Calculations on a Hf-site vacancy in ferroelectric orthorhombic HfO2 (N↑ − N↓ equivalent to 1 μB at q = -3 and 0 μB at q = -4, higher-lying local minimum at q = -4) with DFT-r2SCAN (remark: one charge is never the lowest (negative U); from an extrapolated curve; such barriers missed their lab check, and real ones can be far lower) yield a classical barrier for hole capture at charge state -4 (configuration-coordinate diagram) of 0.09 eV. Calculations on the gas-phase dissociative electron attachment e⁻ + BMe2F → BMe2⁻ + F with B2GP-PLYP-D3(BJ)//ωB97X-D3(BJ) (remark: not checked against measurements) yield a reaction threshold energy from thermochemistry at 0 K of 7.29 eV.